DFT results

r2SCAN on HSE06 geometries gives N on O's site next to Ti on Hf's site in monoclinic HfO2 in P21/c (charge +2, spin 1/2, on the O site with 3 Hf at a mean 2.08 Å, about C1 symmetry, nucleus: Hf with 6 O at 2.04 to 2.23 Å and 1 N at 2.34 Å, 2.34 Å from the atom with the most spin) a net unpaired spin inside the atomic Voronoi polyhedron of -0.005 electrons. hybrid DFT (HSE06) predicts that the Au-Sb pair (Au_Si–Sb_Si) in elemental silicon (charge -1, spin 1/2, about Cs symmetry, nucleus: Si with 4 Si at 2.36 to 2.37 Å, 3.8 Å from the atom with the most spin, mean of 2 alike) has a net unpaired spin inside the atomic Voronoi polyhedron of 0.042 electrons, a s-orbital spin population in the atom's PAW sphere of 0.003 electrons, a local p-channel spin population (PAW-sphere projection) of 0.009 electrons and a d-orbital spin population in the atom's PAW sphere of 0.004 electrons. DD-PBE0 on HSE06 geometries gives the complex formed by Si-site Ga and Si-site vanadium in 4H-carborundum in P63mc, No. 186 (4H polytype, charge -1, spin 1/2, on the hexagonal site of Si and the quasi-cubic site of Si, about Cs symmetry, nucleus: Si with 4 C at 1.86 to 1.89 Å, 3.1 Å from the atom with the most spin, mean of 4 alike) a net unpaired spin inside the atomic Voronoi polyhedron of 0.008 electrons.